Computed values

We ran r2SCAN+rVV10//rev-vdW-DF2 on adsorbed 1,3-C6H8 (cyclohexadiene) on W(110) (chd: 1,3-cyclohexadiene) (remark: the same calculation in rev-vdW-DF2 missed its lab check) and found that its adsorption energy (negative if bound) is -3.20 eV and its formation energy (against CH4(g) and H2(g)) is 4.20 eV.
When antiperovskite Sc3SnC (r2SCAN structure) is calculated with DFT (PBEsol), the mean Fermi velocity is 3.47 ×10⁵ m/s.